First-principles data

- monoclinic RbMo2SbO8 (C2/c): r2SCAN ion-clamped dielectric constant (r²SCAN) 5.84
- orthorhombic Hg3I (Cmmm): r2SCAN+rVV10, for the best-conducting or the mean polarisation photon energy at which the imaginary part of the interband dielectric function reaches 1 (highest-conductivity polarization or polarization average) 0.98 eV, first plasmon energy E_p (best-conducting or mean polarisation) 1.00 eV
- cubic ZrRuH3 (Pm-3m): r2SCAN formation energy -0.23 eV per atom
- monoclinic CsSbO2 (C2/c): HSE06 high-frequency dielectric constant ε_∞ 3.19, min ω_opt(Γ) 41 cm⁻¹, maximum phonon frequency ω_max at Γ (with NAC) 671 cm⁻¹
- Cd3IBr5 (Pmn21): r2SCAN formation energy -0.99 eV per atom
- triclinic KNaPb2O3 (P1): r2SCAN formation energy -1.38 eV per atom
- Ba2InSbSe5 (Cmc21): r2SCAN+rVV10 m*_DOS,e 0.27 m_e, electron effective mass in the lightest direction 0.16 m_e, m*_e along the heaviest axis 0.52 m_e, vertical energy gap from the conduction band edge to the next band up 0.29 eV, hole density-of-states effective mass 1.21 m_e, minimum eigenvalue of the hole effective-mass tensor 0.43 m_e
- monoclinic Ca2P2O7 (C2/m): HSE06 ε_s 7.1; vs experimental value: Ca2P2O7 (α, P21/c): static permittivity = 7.8 (ceramic, microwave frequency)
- Li7F (R-3m): r2SCAN+rVV10, from the Fermi surface mean plasma energy ħω_p 5.43 eV
- hydrophilite (CaCl2), temperature: 300: Boltzmann equation in PET-MAD, on a structure that the potential relaxed and DFT didn't ratio of coherences' conductivity κ_C to total lattice thermal conductivity at 300 K (Boltzmann equation, machine-learned force field) 13 %, 4-phonon scattering normalised by total scattering for heat-transporting modes at 300 K (phonon Boltzmann equation, MLFF) 25 %, phonon mean-free-path at a normalised accumulated thermal conductivity of 0.5 at 300 K (Peierls–Boltzmann equation, ML interatomic potential) 3.1 nm
- orthorhombic KGa2 (Imma): r2SCAN formation energy -0.13 eV per atom
- tetragonal ScMoGe (P4/nmm): PBEsol volume 17.2 A^3/atom